First-principles data

compound; space group; theory; result
OPaRbSe2; P21/m; r²SCAN+rVV10; "shortest Pa–O distance 1.85 Å; shortest Rb–O distance 2.81 Å; shortest Pa–Se distance 2.82 Å"
Y5ZrAg4; P4/mmm; r2SCAN; "shortest Y–Ag distance 3.12 Å; shortest Y–Zr distance 3.38 Å"
Sc3Cu2; P4/mbm; r2SCAN; "Cu–Cu nearest-neighbor distance 2.65 Å; shortest Sc–Cu distance 2.77 Å"
CoNaSSe; R3m; r2SCAN; "shortest Co–S distance 2.32 Å; shortest Co–Se distance 2.39 Å; shortest Na–S distance 2.83 Å"
intermetallic MgZr5Zn3; P63/mcm; r2SCAN; "shortest Zr–Zn distance 2.77 Å; Mg–Mg nearest-neighbor distance 2.95 Å; Zr–Zr nearest-neighbor distance 2.95 Å"
RbTcF5 (rubidium technetium fluoride); C2/c; r2SCAN; "shortest Tc–F distance 1.91 Å; shortest Rb–F distance 2.85 Å"
intermetallic CrNiPd3; C2/c; r2SCAN; "shortest Ni–Pd distance 2.64 Å; shortest Cr–Pd distance 2.66 Å"
SrAg2Se2 (strontium silver selenide); P-3m1; r²SCAN+rVV10; "shortest Ag–Se distance 2.73 Å; shortest Sr–Se distance 3.08 Å"
LiV6O13; C2/m; r²SCAN+U; "shortest V–O distance 1.63 Å; shortest Li–O distance 1.95 Å"
LiTi2N3 (lithium titanium nitride); Immm; r2SCAN; "shortest Ti–N distance 2.03 Å; shortest Li–N distance 2.06 Å"
intermetallic LuNi2Be3; P6/mmm; r2SCAN; "shortest Ni–Be distance 2.26 Å; shortest Lu–Ni distance 2.74 Å"
Ho6OsO12; R-3; r2SCAN; "shortest Os–O distance 1.94 Å; shortest Ho–O distance 2.17 Å"
ZnNiVO4 (zinc nickel vanadium oxide); C2221; r²SCAN+U; "shortest V–O distance 1.84 Å; shortest Zn–O distance 1.94 Å; shortest Ni–O distance 2.04 Å"
AcClI2; Cmcm; r²SCAN+rVV10; "shortest Ac–Cl distance 2.89 Å; shortest Ac–I distance 3.41 Å"
C2SbTi3; P63/mmc; r2SCAN; "shortest Ti–C distance 2.11 Å; shortest Ti–Sb distance 2.90 Å"
LiFePuO6; P42nm; r²SCAN+U; "shortest Fe–O distance 1.79 Å; shortest Pu–O distance 1.89 Å; shortest Li–O distance 1.97 Å"